DFT results

| compound | case | method | remark | result |
|---|---|---|---|---|
| NH2/NH-terminated amorphous Si3N4 (4.3 NH2/nm², 4.3 NH/nm²) | reaction Ge2H6 → Ge2H5* + H* (with the H going to the surface's N, opening one of the surface's Si-N bonds), 1.16 nm² surface unit cell | r²SCAN+rVV10 | its edge-sharing tetrahedra may be unusually reactive; one patch of a glass that a learned potential made; the slab has a lower form | length of the H-N bond created by the reaction, measured in the product 1.02 Å; length of the Ge-Si bond created by the reaction, measured in the product 2.40 Å |
| bare TiN(100) | reaction H2 → H* + H* (with one H going to the surface's N), 1.16 nm² cell | r²SCAN+rVV10 | - | length of the H-N bond created by the reaction, measured in the product 1.06 Å |